- rock-salt TiC (#225), (100) face: RPBE DFT (RPBE) adsorption energy for H* -0.39 eV
- PdSbTe (P213), (100) surface: RPBE DFT (RPBE) adsorption energy for H* 0.36 eV, ΔE_OH* (RPBE) 0.39 eV, H adsorption energy minus OH adsorption energy (RPBE) -0.04 eV